Calculated properties

Calculations on silicon-site hafnium (Hf_Si) in zinc-blende GeSi (ordered approximant, zero net defect charge) with HSE (remark: from a small supercell, whose images affect the defect strongly) yield a d_Hf–Ge (4 nearest Ge) of 2.59 Å and a spring constant along the Hf–Ge axis for each of the 4 nearest Ge atoms of 9.3 eV/Å².